Calculated properties

ordered Sn0.25Si0.75 (space group R-3m, no. 166) / DFT (LDA) / bulk modulus B0 79 GPa
In3TiO6 (space group R3, no. 146) / DFT-PBE / density of states within about 0.2 eV of the Fermi energy 0.319 states/eV per atom / spin polarization around the Fermi energy 39.99 % / maximum atom-resolved spin moment 0.305 Bohr magnetons